DFT results

With HSE06, we obtain for an Al–N defect pair (Al_Zr–N_O) in monoclinic ZrO2 (No. 14) (charge +3, spin 1/2, on the O site with 3 Zr at a mean 2.09 Å, about C1 symmetry, nucleus: Zr with 7 O at 2.07 to 2.31 Å, 3.23 Å from the atom with the most spin) a ⁹¹Zr quadrupole coupling constant CQ of -45.2 MHz, an asymmetry parameter of the electric-field-gradient (EFG) tensor of 0.13, a Voronoi spin population of the atom of 0.012 electrons, a s-projected spin magnetization within the atom's PAW sphere of 0.003 electrons, a p-orbital spin population in the atom's PAW sphere of 0.002 electrons and an atomic d spin population ρd (PAW sphere) of 0.006 electrons.
Calculations on an O atom (bonded to 3 In and 1 Zn; 3.80 Å from the defect) at an O vacancy (charge 0; the missing O was bonded to 2 In and 2 Zn; nearest metals In at 1.6 Å, Zn at 1.8 Å, In at 2.3 Å, Zn at 2.5 Å and Zn at 3.4 Å) in amorphous mixed oxide of indium, gallium and zinc in the atomic proportions 2:1:3 with r2SCAN (remark: such values missed their lab check; a learned potential made the glass) yield a ¹⁷O quadrupolar coupling constant C_Q of 2.21 MHz and an EFG tensor asymmetry of 0.30.
With HSE06//r2SCAN+rVV10, we obtain for the removal of one surface atom as LaF3(g) on rearranged fluorinated (0001) surface of hexagonal La2O3, with F, after uptake of 3.3 HF per nm² (surface area of 1.20 nm² per cell) (remark: not checked against measurements; a rebuilt layer, which a real surface needn't reach; an upper bound) a ΔE_removal at the most favorable site found, with any ligands drawn from the surface of 4.09 eV.
With r2SCAN+rVV10, we obtain for HNMe2 adsorbed on β-Si3N4(10-10) with 4.5 NH2 and 4.5 NH per nm² (coverage 0.76 per nm², intact) a net charge of the adsorbed species by Bader partitioning of 0.00 e and a vacuum level shift ΔE_vac due to adsorption of -0.18 eV.
Calculations on an O atom (bonded to 3 Ga at 1.82 to 2.00 Å) in amorphous Ga-Zn-O with Ga:Zn = 5:1 (no defects, quench #3) with r2SCAN with semicore states (remark: such values missed their lab check; a learned potential made the glass) yield a ¹⁷O quadrupolar coupling constant C_Q of 3.57 MHz.
With DD-RSH-CAM, we obtain for Fe on In's site in InAl3As4 (P-43m) (an ordered alloy) (remark: this method missed its lab check) a highest stable charge state of 0.00 e and a lowest stable net charge of -1 e.
With r2SCAN on HSE06 geometries, we obtain for vanadium replacing Al in α-Al2O3 (No. 167) (charge 0, spin 1, about C3 symmetry, nucleus: O with 3 Al at 1.85 to 1.99 Å and 1 V at 2.03 Å, 2.03 Å from the atom with the most spin, mean of 3 alike) (remark: in a test radical the isotropic part was over 25% off the all-electron value) an isotropic hyperfine parameter a for ¹⁷O of -1.36 MHz and an axial component of the ¹⁷O hyperfine tensor, (A∥ − A_iso)/2 of 0.77 MHz.
Calculations on an O atom (bonded to 1 In and 2 Ga; to 1 In, 2 Ga and 1 Zn without the defect; 1.79 Å from the defect) at interstitial H (charge +1; as a hydroxyl; nearest metals Zn at 2.3 Å, Zn at 2.4 Å, Ga at 2.8 Å, Zn at 3.1 Å and Ga at 3.2 Å) in amorphous mixed oxide of indium, gallium and zinc in the atomic proportions 1:1:2 with r2SCAN (remark: such values missed their lab check; a learned potential made the glass; the sign means little, as η is near 1) yield a ¹⁷O quadrupolar coupling constant C_Q of -2.77 MHz and an EFG tensor asymmetry of 0.92.
With PBEsol ΔSCF on r2SCAN+rVV10 geometries, we obtain for a C atom (in C12H33HfN4; bonded to 3 H and C; one of 4 alike) of reacted Hf(NEtMe)4 (turned into C12H33HfN4 (with H from the slab, on Ga and O)) on a-InGaZnO4 functionalized with OH at 6.9 groups/nm² (coverage 0.43 × 10¹⁴ cm⁻²) (remark: not checked against measurements; one small patch, and a learned potential made the glass; the surface is metastable, as it has a lower form; other products may be lower) a C 1s XPS chemical shift with respect to C bonded to 3 H and one C in gaseous tetrakis(ethylmethylamido)hafnium of -0.42 eV.
With ωB97M-V//ωB97X-D3(BJ), we obtain for the ligand redistribution HfHI3(g) + SiH4(g) → HfH2I2(g) + SiH3I(g) (remark: not checked against measurements) a H(products) − H(reactants) at 298 K of 118.1 kJ mol⁻¹, a reaction Gibbs energy ΔrG at 100 °C and 1 bar of 107.2 kJ mol⁻¹, a reaction Gibbs energy ΔrG at 200 °C and 1 bar of 103.4 kJ mol⁻¹, a reaction Gibbs energy ΔrG at 300 °C and 1 bar of 99.4 kJ mol⁻¹ and a reaction Gibbs energy ΔrG at 400 °C and 1 bar of 95.2 kJ mol⁻¹.
Calculations on HN(CH3)2 adsorbed on Al-terminated NiAl(100) with optB88-vdW//rev-vdW-DF2 (remark: the same calculation in rev-vdW-DF2 missed its lab check) yield an adsorption energy E_ads (negative = bound) of -1.45 eV and a formation energy taking CH4(g), NH3(g) and H2(g) as reference states of 0.43 eV.
Calculations on W on Al's site in Al2SbAs (P-4m2) (an ordered alloy) with r2SCAN+rVV10 (remark: the spin is unsure) yield an unpaired-spin count for q = +1 of 2, an unpaired-spin count for q = 0 of 3, a local magnetic moment on the W atom in charge state +1, within its PAW sphere of 1.70 μB and a local magnetic moment on the W atom in charge state 0, within its PAW sphere of 2.26 μB.
Calculations on the reaction Mg(C5H5)2(g) + NH2* → NH(MgC5H5)* + C5H6(g) (exchange with a surface group; the two bonds swap partners) at a surface In atom on otherwise uncovered (10-10) surface of InN (H adsorbed on a neighbouring N atom, 1.61 nm² slab cell) with r2SCAN+rVV10 (remark: not checked against measurements; a higher saddle may lie on the way; a lower path may exist; the saddle covers only a later part of the step; the saddle covers only part of the step; the surface rearranged as it relaxed) yield a reverse barrier from the adsorbed products of 1.32 eV.
With optB88-vdW//rev-vdW-DF2, we obtain for the reaction CH3CHNH* → CH3CNH* + H* on Pt(111) (remark: the same calculation in rev-vdW-DF2 missed its lab check) an activation energy from the adsorbed reactant of 0.70 eV and an energy of the activated complex relative to the reactant in the gas phase of -0.72 eV.
Calculations on CrSi2 (P6222) (C40 structure, in tension along [2-1-10], other stresses relaxed) with r2SCAN yield a transverse strain along [0001] at 15% tensile strain of -3.3 %, a transverse strain along [0001] at 17.5% tensile strain of -4.0 %, a transverse strain along [0001] at 20% tensile strain of -4.8 % and a transverse strain along [0001] at 22.5% tensile strain of -6.0 %.
With rev-vdW-DF2//r2SCAN+rVV10, we obtain for the etch step (*O)2SiF2 + FNO(g) → (*O)SiF3 + *ONO (FNO breaking the Si-O back bond; once the site has reacted with 1 HF) on amorphous SiO2 with an areal fluorine density of 4.1 atoms/nm² (fourfold-coordinated Si, initially 1.56/1.57 Å from its F neighbors and 1.60/1.60 Å from its O neighbors, 1.60 Å bond dissociates, 1.45 nm² simulation cell) (remark: r2SCAN+rVV10 missed its lab check on barriers; a lower path may exist; one patch of a glass that a learned potential made; one site of one small amorphous model; the surface is metastable, as it has a lower form) an E_act (adsorbed reactants → TS) of 0.34 eV, an energy of the transition state with respect to the infinitely separated reactants of 0.01 eV, an energy barrier for the reverse reaction of 0.23 eV and an effective barrier (largest energy rise from an earlier to a later state along the pathway) of 0.34 eV.